Calculated properties

crystal & case & functional & remark & adsorption energy of the intact molecule, negative when bound [eV] \\
\hline
bare Ru(101̄0) slab & MoCl5 adsorbed on a full inhibitor layer of aniline (bound by aniline → C6H6N* + ½ H2; 3.3 per nm²), less one molecule per cell,, 0.92 nm² cell & r2SCAN+rVV10 & not checked against measurements; r2SCAN+rVV10's magnetism here may be an artefact & -3.48 \\
bare TiN(100) slab & bis(acetylacetonato)dicarbonylruthenium adsorbed, 1.78 nm² cell & rev-vdW-DF2//r2SCAN+rVV10 & not checked against measurements; the adsorbed molecule has a nearly broken bond & -2.96 \\
amorphous MoO₃ with an OH density of 4.1 nm⁻², as a model of native Mo oxide & MoCl5 adsorbed on a full inhibitor layer of pyridine (bound by pyridine → C5H4N* + H*; 2.0 per nm²), less one molecule per cell,, 1.46 nm² cell & rev-vdW-DF2//r2SCAN+rVV10 & not checked against measurements; its electronic state is in doubt; one patch of a glass that a learned potential made & -1.69 \\
a-SiO₂ (4.1 OH/nm²) & trihydrido(trimethylamine)aluminium adsorbed on a full inhibitor layer of (dimethylamino)trimethylsilane (bound by SiMe3(NMe2) + H* → SiC3H9* + C2H7N; 2.8 per nm²), less one molecule per cell,, 1.45 nm² cell & HSE06-D3(BJ)//r2SCAN+rVV10 & not checked against measurements; one patch of a glass that a learned potential made; the slab has a lower form & -0.68 \\
bare Cu(111) & (cyclopentadienyl)tris(dimethylamido)hafnium adsorbed on a full inhibitor layer of butyltrihydroxysilane (bound by Si(nBu)(OH)3 → SiC4H11O3* + ½ H2; 5.4 per nm²), 1.48 nm² cell & optB88-vdW//r2SCAN+rVV10 & not checked against measurements; the reference layer relaxed to a lower form & -0.75 \\
bare W(110) slab & MoCl5 adsorbed on a full inhibitor layer of CF3C2H4SH (bound by CF3C2H4SH → C3H4SF3* + ½ H2; 6.1 per nm²), less one molecule per cell,, 1.48 nm² cell & rev-vdW-DF2//r2SCAN+rVV10 & not checked against measurements; it binds more strongly between the inhibitors; the reference layer relaxed to a lower form & -0.42 \\
disordered RuO₂ layer on Ru(0001), with 3.8 OH per nm² (a model of ruthenium's native oxide) & 3-hexyne adsorbed, 1.57 nm² cell & rev-vdW-DF2//r2SCAN+rVV10 & not checked against measurements; its electronic state is in doubt; one patch of a glass that a learned potential made & -1.00 \\
hydroxylated monoclinic ZrO2(-111), with 4.5 bridging OH per nm², carrying the product of O-H* + Mo(NMe2)4 → O-Mo(NMe2)3* + HNMe2 & H2 adsorbed, 1.33 nm² cell & HSE06-D3(BJ)//r2SCAN+rVV10 & not checked against measurements; a bond of the adsorbed molecule is much longer than in the gas; includes a rearrangement of the surface; the precursor's own reaction is doubtful & -0.03 \\